Computed values

Q: What does r²SCAN give for C on O's site next to Mg on Hf's site in HfZrO4 [Pc] (polar orthorhombic phase, Hf and Zr in alternate (001) planes, charge -1, at a 3-fold site of O, C1 symmetry)?
A: The bond length r(C–O) in the defect centre is 1.405 Å and the total spin magnetic moment is 1 Bohr magnetons.

Task: estimate the HSE06 at r2SCAN's lattice result for C on O's site next to F on O's site in bixbyite In2O3 [Ia-3] (charge +1, C1 symmetry).
Answer: bond length r(C–O) in the defect centre 1.532 Å and interatomic distance d_F–In from the defect F, averaged over 2 adjacent In atoms 2.195 Å

Q: What does r2SCAN+rVV10 give for a C atom (in C5H7O2; bonded to O and 2 C; one of 2 alike) of reacted acetylacetone (enol) (split into C5H7O2 (on Zr) and H (on O)) on bare monoclinic ZrO2(001) (coverage 0.93 per nm²) (remark: the surface is metastable, as it has a lower form; other products may be lower)?
A: The bond length d(C-O) is 1.29 Å, the shortest C–C bond length is 1.39 Å, the C-C bond length (max) is 1.49 Å and the height h above the top non-H atom of the adsorbate-free slab is 2.1 Å.

Q: What does r2SCAN+rVV10 give for a C atom (bonded to O and 2 C; one of 2 alike) of intact adsorbed 2,2,6,6-tetramethyl-3,5-heptanedione (enol) on a-Al2O3 functionalized with OH at 7.2 groups/nm² (θ = 0.45 nm⁻²) (remark: one small patch, and a learned potential made the glass; the surface is metastable, as it has a lower form)?
A: The bond length d(C-O) is 1.31 Å, the shortest C–C bond length is 1.38 Å, the C-C bond length (max) is 1.51 Å and the height h above the top non-H atom of the adsorbate-free slab is 1.0 Å.

Q: What does r2SCAN+rVV10 give for a C atom (in C4CrO4; bonded to O and Cr, and to 2 Ir of the surface) of reacted Cr(CO)6 (split into C4CrO4 (on Ir), CO2 (with O from the slab, with no bond to the surface) and CO (on Ir)) on Ir(111)-(2×2)-O (θ = 1/4, fcc sites) (θ = 0.98 nm⁻²) (remark: other products may be lower)?
A: The bond length d(C-O) is 1.21 Å, the bond length d(C-Cr) is 1.88 Å, the shortest adsorbate–surface C–Ir distance is 2.12 Å, the d_max(C–Ir) to the surface is 2.53 Å and the height h above the top non-H atom of the adsorbate-free slab is 0.6 Å.